At the r²SCAN+rVV10 level, a Si atom (bonded to 3 C and N) of intact adsorbed SiMe3(NEt2) on dried a-SiO2 slab with a free OH coverage of 1.4 nm⁻² and strained Si exposed at the surface (coverage 0.69 per nm²) (remark: one small patch, and a learned potential made the glass; the surface is metastable, as it has a lower form) shows a shortest bond length Si-C of 1.85 Å, a longest bond length Si-C of 1.87 Å, a bond length Si-N of 1.87 Å and a height above the adsorbate-free surface's top heavy atom of 1.0 Å.

At the r²SCAN+rVV10 level, a Si atom (bonded to 3 C and N) of intact adsorbed SiMe3(NMe2) on clean NiSi(010) surface (indexed in Pnma with b as the shortest axis) (coverage 0.89 per nm²) (remark: the thin slab distorts; the surface is metastable, as it has a lower form) shows a shortest bond length Si-C of 1.85 Å, a longest bond length Si-C of 1.87 Å, a bond length Si-N of 1.87 Å and a height above the adsorbate-free surface's top heavy atom of 3.3 Å.

According to r²SCAN+rVV10, a Si atom (in C3H9Si; bonded to 3 C, and to N of the surface) of reacted SiMe3Cl (split into C3H9Si (on Al and N) and Cl (on Al)) on bare AlN(10-10) surface (coverage 1.08 per nm²) (remark: other products may be lower) has a shortest bond length Si-C of 1.87 Å, a longest bond length Si-C of 1.95 Å, a bond length Si-N (to the surface) of 1.78 Å and a height above the adsorbate-free surface's top heavy atom of 1.9 Å.

According to r²SCAN+rVV10, a surface Si atom (bonded to 3 C; 0.3 Å below the surface's top heavy atom; one of 8 alike) of bare 4H-SiC(11-20) has a shortest bond length Si-C of 1.75 Å and a longest bond length Si-C of 1.84 Å.